Simulation summary

Task: estimate the r²SCAN result for the (100) surface of antiperovskite Lu3InN in Pm-3m (remark: on the LuIn side of (100), next to In and Lu).
Answer: H$_2$ dissociation barrier relative to the adsorbed molecule at the r2SCAN level 0.69 eV, dissociative adsorption barrier of gas-phase H$_2$ (r2SCAN) 0.468 eV, DFT-r2SCAN energy of side-by-side H$_2$ dissociation products 0.29 eV and r2SCAN transition-state energy for H$_2$ dissociation 0.47 eV

Q: What does r2SCAN+rVV10 give for BaTi$_4$O$_9$ in Pmmn, #59?
A: The E$_{form}$ is -3.4 eV per atom.

Q: What does r²SCAN give for Ni$_{47}$PtCu$_{16}$ in I4/mmm, #139?
A: The B$_0$ is 206 GPa.

Q: What does r²SCAN give for LiNb$_7$O$_{12}$ in P2$_1$/c, #14?
A: The E$_{form}$ is -2.6 eV per atom.

Q: What does r2SCAN+rVV10 give for a (0 1 0) slab of Ag$_2$ZnGeTeS$_3$ in Cm, #8?
A: The surface energy is 0.5 J m⁻².

Task: estimate the r2SCAN+rVV10 result for AgMg$_2$InS$_4$ in Cmmm, #65.
Answer: atomic volume 19 Å³/atom

Task: estimate the r2SCAN+U result for the (01-12) surface of hexagonal Cs2NaFeF6 in R-3m.
Answer: E$_{vac}$ − E$_{VBM}$ 6.1 eV

Q: What does r²SCAN give for Pd$_5$PtSi in P4/mmm, #123?
A: The E$_{form}$ is -0.3 eV per atom.

Task: estimate the HSE result for BaSr$_2$I$_6$ in C2/c, #15.
Answer: calculated energy gap 5.0 eV

Q: What does r²SCAN give for a (1 2 1) slab of Sc$_4$AgAlSi$_4$ in P4/m, #83?
A: The surface energy is 1.4 J m⁻².

Q: What does a hydrogen-like model (on r2SCAN's band mass) give for Sb substituting for Cd in Mg$_5$CdS$_6$ in C2/m, #12 (remark: a hydrogen-like estimate)?
A: The depth of the defect donor level from the conduction band edge (HSE06 hybrid functional) is 0.02 eV.

Q: What does r²SCAN give for a (1 1 0) slab of ScW$_7$Mo$_{24}$ in Fm$\bar{3}$m, #225?
A: The surface energy is 3.0 J m⁻².

Q: What does HSE give for Pb$_2$Ti$_3$O$_8$ in C2/m, #12?
A: The calculated minimum direct band gap is 3.34 eV, the D$_{calc}$ is 6.18 g/cc and the E$_{hull}$ (compound itself excluded from the hull) is 13 meV atom⁻¹.

Q: What does band alignment (HSE06, as a correction to r2SCAN+rVV10) give for a (0 1 0) slab of CuCdGaS$_3$ in Cm, #8?
A: The height of the HSE06 conduction band edge above the water reduction level at pH 7 is -0.14 eV, the VBM offset below the O₂/H₂O redox level at pH 7 (HSE06) is 0.37 eV and the lower of the HER and OER driving forces at pH 7 for the most stable facet (HSE06) is -0.14 eV.

Task: estimate the r2SCAN+rVV10 result for C$_5$H$_9$O$_2$N in P2$_1$/c, #14.
Answer: B$_0$ 19 GPa

Task: estimate the r²SCAN result for Ba2Cd2(PO4)2(SeO3) in P21/c.
Answer: calculated energy gap 4.5 eV

Q: What does HSE give for Ac$_2$AsTe in Pmmn, #59?
A: The calculated energy gap is 0.0 eV.

Task: estimate the r²SCAN result for a neutral Mg vacancy defect in MgIrGe in Pnma, #62 (Mg-rich conditions).
Answer: ΔE$_f$ 1.8 eV

Q: What does r²SCAN give for a (1 0 0) slab of Mo$_3$Rh in Pm$\bar{3}$n, #223 (differently terminated)?
A: The surface energy is 3.0 J m⁻².

Task: estimate the r2SCAN+U result for Ga$_7$RhMo$_8$O$_{32}$ in Fmm2, #42.
Answer: E$_{form}$ -2.0 eV per atom

Q: What does r²SCAN give for a (0 0 1) slab of Ca$_4$Zn$_3$Si in Pmm2, #25?
A: The ΔE$_{ads}$ of undissociated N$_2$ at the r²SCAN level is -0.67 eV.

Q: What does G0W0 with the Wannier-Mott model (from r2SCAN) give for WMo3Se8 in P-6m2 (remark: with the binding by the Wannier-Mott model)?
A: The lowest direct exciton energy (G0W0+BSE) is 1.68 eV.

Task: estimate the r²SCAN result for Ti$_5$VC$_4$ in C2/m, #12.
Answer: calculated energy gap 0.0 eV

Q: What does HSE give for Sr$_2$OTe in P4/nmm, #129?
A: The calculated energy gap is 1.9 eV.